{"formula": "orthorhombic rhodium silicide (RhSi)", "sg": "#62", "case": "sodium diffusing by the vacancy mechanism, replacing silicon, paired with a silicon vacancy, b the shortest and c the longest axis", "xc": "RPBE on r2SCAN geometries", "remark": "not checked against measurements; activation energies built on it missed their lab check", "diffusion barrier along [010] [eV]": 1.17, "upper bound on the migration barrier for three-dimensional diffusion [eV]": 1.96, "E_saddle,max (solute hops) − E_min (solute–vacancy pair) [eV]": 0.36}
{"formula": "2H-MoS2 (P63/mmc) with a substitutional Ta_Mo density of 5.8×10²⁰ cm⁻³ (3.12% of the Mo sublattice)", "case": "bulk layered material, ordered neutral dopants, lattice constants fixed at pristine r2SCAN+rVV10 values, SOC neglected", "xc": "r2SCAN on r2SCAN+rVV10 geometries", "remark": "not checked against measurements", "Ω_cell × rms hole–dopant matrix element M_kk′ for k and k′ 0.57 Å⁻¹ apart at 0.48 eV from the band edge [eV Å³]": 86}